- intermetallic Zr2Pt9Sn [No. 123]: r2SCAN meta-GGA calculated electronic band gap E_g with SOC included 0.00 eV
- intermetallic Ir3CuZn4 [No. 139]: r2SCAN meta-GGA calculated electronic band gap E_g with SOC included 0.00 eV
- ScIr3Si7 [R-3c]: HSE06 hybrid DFT calculated electronic band gap E_g with SOC included 0.00 eV
- In3Sn3Se8 [R-3m]: r2SCAN+rVV10 calculated electronic band gap E_g with SOC included 0.00 eV
- Ca2IrZn3Ga4 [P-4m2]: r2SCAN meta-GGA calculated electronic band gap E_g with SOC included 0.00 eV
- ThKCs2At6 [No. 123]: r2SCAN+rVV10 calculated electronic band gap E_g with SOC included 0.00 eV
- Cu2AgAu2 [P4/mbm]: r2SCAN meta-GGA calculated electronic band gap E_g with SOC included 0.00 eV
- intermetallic Mg3Ir2In2 [No. 166]: r2SCAN meta-GGA calculated electronic band gap E_g with SOC included 0.00 eV
- FeNi15Sb4 [P4/mmm]: r2SCAN meta-GGA calculated electronic band gap E_g with SOC included 0.00 eV
- intermetallic WRh3Zn2 [No. 123]: r2SCAN meta-GGA calculated electronic band gap E_g with SOC included 0.00 eV
- tantalum manganese gallium carbide TaMnGaC [No. 164]: r2SCAN meta-GGA calculated electronic band gap E_g with SOC included 0.00 eV
- intermetallic YPtIn2 [No. 63]: r2SCAN meta-GGA calculated electronic band gap E_g with SOC included 0.00 eV